Computed values

When a CuZr8N8S5(001) slab (P2/m) (slab: large) is calculated with BEEF-vdW, on RPBE's structures, the ΔE_ads of H* (DFT, BEEF-vdW) is -0.20 eV, the BEEF-vdW adsorption energy of OH is 0.75 eV and the ΔΔE_ads(H − OH) from DFT with BEEF-vdW is -0.95 eV.
When the (301) surface of Pd8Ge (I4/mmm) is calculated with BEEF-vdW, on RPBE's structures, the ΔE_ads of H* (DFT, BEEF-vdW) is -0.29 eV, the ΔE_ads of S* (DFT, BEEF-vdW) is -1.33 eV and the E_ads(H) − E_ads(S) (BEEF-vdW) is 1.04 eV.
We ran BEEF-vdW, on RPBE's structures on a K3Ir6Ge5Si(001) slab (Imm2) (slab: large) (remark: relaxed again to a c axis 10% longer than its try's) and found that its ΔE_ads of H* (DFT, BEEF-vdW) is -0.49 eV, its BEEF-vdW adsorption energy of CO is -0.42 eV and its ΔΔE_ads(H − CO) from DFT with BEEF-vdW is -0.07 eV.
We ran BEEF-vdW, on RPBE's structures on a Cu3AsTe4(111) slab (P-43m) (slab: large) and found that its ΔE_ads of H* (DFT, BEEF-vdW) is 0.19 eV, its BEEF-vdW adsorption energy of CO is -0.59 eV and its ΔΔE_ads(H − CO) from DFT with BEEF-vdW is 0.78 eV.